## Fe2La in Fd-3m, neutral lanthanum vacancy, cell size N_atoms = 24
HSEsol results
remark: doubtful
total spin magnetic moment of the cell: 34.09 μ_B

## ordered Ta0.125Nb0.875 in I4/mmm, neutral interstitial nitrogen, 32-site supercell, μ_Ta at the Ta-rich limit
PET-MAD-S 1.6 (machine-learned potential) results
formation energy: -2.7 eV

## Rh3Ru3Ta2 in Pm
DFT (PBEsol) results
calculated band gap E_g: 0.0 eV

## PdTaF6 in C2/m
DFT (r2SCAN) results
electronic density of states near the Fermi level (within about 0.2 eV): 0.584 states/eV per atom